formula  space group  system  theory  remark  result  experimental value
O<sub>8</sub>TiV<sub>3</sub>  No. 65  -  PW91  -  density of electronic states g(E) within roughly 0.4 eV on either side of the Fermi level 0.504 states/eV per atom; degree of spin polarisation around E<sub>F</sub> 80.23 %; highest spin moment of any atom 0.992 μB  -
CuInTe2  I-42d  -  PET-MAD-S 1.6 (machine-learned potential)  -  E<sub>form</sub> -0.37 eV per atom  formation enthalpy = -0.2775 eV/atom
VMoGe4  P21/m  -3% uniaxial strain along [100]  optB86b-vdW  -  density of electronic states g(E) within roughly 0.4 eV on either side of the Fermi level 0.444 states/eV per atom  -
CdPbS<sub>2</sub>  No. 160  -  revPBE  -  hole effective mass (harmonic mean over directions) 1.016 m_0  -
Si3GeSn2  Imm2  -  PBE+D3(BJ)  doubtful: the gap is so narrow that the bands may be inverted  electron band mass 0.16 m_0  -
yttrium disilicide  No. 191  in the YGa<sub>2</sub> lattice  PET-MAD-S 1.6 (machine-learned potential)  -  elastic constant C<sub>44</sub> 21.72 GPa; ν<sub>H</sub> 0.399  -
C<sub>5</sub>Si<sub>5</sub>SnTa  No. 143  -  PBE  -  density ρ 5.567 g/cm^3; ⟨d<sub>NN</sub>⟩ 1.996 Å; unit-cell edge length a 5.817 Å; c-axis lattice parameter 5.091 Å; avg. NN distance at the Ta site (4 neighbors) 2.511 Å  -
hafnium diselenide  -  2D sheet  HSE06@PBE  -  calculated bandgap energy 1.45 eV  -
β-zirconium monosilicide  No. 63  biaxially strained by -2.25% in the (010) plane  MACE-MPA-0 (machine-learned potential)  -  elastic strain energy 23.29 meV/atom; average in-plane stress (tensile positive) -10.01 GPa  -
KGeI3  Pm-3m  -  PET-MAD-S 1.6 (machine-learned potential)  -  longitudinal acoustic velocity (polycrystalline average) 2.887 km/s; polycrystalline shear wave velocity 1.659 km/s; Debye temperature Θ<sub>D</sub> from the average sound velocity 159.1 K  -
MoSSe  -  sheet, +1% biaxial strain in its plane  Stillinger-Weber (force field)  -  elastic strain energy 2.382 meV/atom; average in-plane stress σ<sub>2D</sub> (+ tensile, − compressive) 1.244 N/m  -
Bi<sub>3</sub>GaSc<sub>2</sub>  No. 187  biaxially strained by -1.5% in the (11-20) plane  PBE  -  lattice strain perpendicular to the (11-20) planes 2.575 %  -